1. bare Ir(111), N atom (in H3NSi3; bonded to 3 Si, and to Ir of the surface) of reacted trisilylamine (split into H3NSi3 (on Ir) and 6 × H (on Ir)), coverage 0.98 per nm²: r2SCAN+rVV10 (remark: other products may be lower) length of the shortest nitrogen–silicon bond 1.81 Å, distance from N to its farthest bonded Si neighbor 1.82 Å, N(adsorbate)-Ir(surface) bond distance 2.20 Å, z − z(top heavy atom of the adsorbate-free surface) 2.2 Å
2. an O vacancy in amorphous In-Ga oxide (In:Ga = 1:2), mean over sites: HISS (remark: a learned potential made the glass; not checked against measurements; only 15 of 32 sites gave a value; in r2SCAN it would probably ionise first at most sites; a larger cell would probably lower r2SCAN's barrier at most sites) minimum activation energy for a single vacancy jump, charge state 0 1.91 eV